* anticotunnite lithium sulphide, (010) surface plane, 3.8 Å film: HSE06 surface energy 0.43 J/m²
* RuB (space group P-6m2), (11-20) surface, 5.7 Å film: WC (remark: doubtful: it includes the strain energy of another functional's geometry) surface energy 3.37 J/m²
* FeCo5Pd (space group R3m), (11-20) surface, 5.1 Å film: MACE-MPA-0 (machine-learned potential) surface energy 2.07 J/m²
* intermetallic ZrTa5Mo6 (space group Immm), (001) surface plane, 13.6 Å film: BLYP (remark: doubtful: it includes the strain energy of another functional's geometry) surface energy 2.17 J/m²
* intermetallic TaNb2Mo5 (space group I4/mmm), (100) surface plane, 6.7 Å film: PET-MAD-S 1.6 (machine-learned potential) surface energy 2.82 J/m²
* intermetallic MgRh5Zn4 (space group P4/mmm), (110) surface plane, 4.2 Å film: HISS (remark: doubtful: it includes the strain energy of another functional's geometry) surface energy 1.85 J/m²
* Ba4SbBr5 (space group C2/m), (110) surface plane, 4.7 Å film: PBEsol surface energy 0.28 J/m²
* Cs2AgCl (cesium silver chloride) (space group Cmcm), (001) surface plane, 4.9 Å film: HISS (remark: doubtful: it includes the strain energy of another functional's geometry) surface energy 0.15 J/m²
* intermetallic Y3CoAl3Sn2 (space group P-62m), (10-10) surface plane, 18.6 Å film: r2SCAN surface energy 1.05 J/m²
* intermetallic Ba5Sr4Mg (space group P4/mmm), (101) surface plane, 8.6 Å film: PBEsol surface energy 0.44 J/m²
* intermetallic Rh2NiAl (space group Fm-3m), (110) surface plane, 10.4 Å film: HSE06 (remark: doubtful: it includes the strain energy of another functional's geometry) surface energy 1.77 J/m²
* Y5ScAl4 (space group P4/mmm), (110) surface, 10.1 Å film: WC (remark: doubtful: it includes the strain energy of another functional's geometry) surface energy 1.28 J/m²
* VTiSi4 (vanadium titanium silicide) (space group F222), (110) surface plane, 6.0 Å film: rMS-RPBEl (remark: doubtful: it includes the strain energy of another functional's geometry) surface energy 2.37 J/m²
* In2GaAlSe6 (indium gallium aluminum selenide) (space group C2/c), (001) surface plane, 10.5 Å film: LDA (remark: doubtful: it includes the strain energy of another functional's geometry) surface energy 0.43 J/m²
* intermetallic Pt3Ni (space group R-3m), (11-20) surface plane, 4.1 Å film: HSE03 (remark: doubtful: it includes the strain energy of another functional's geometry) surface energy 2.10 J/m²
* intermetallic Ru2PtNiAl4 (space group P4/mmm), (110) surface plane, 10.6 Å film: r2SCAN+rVV10 surface energy 2.29 J/m²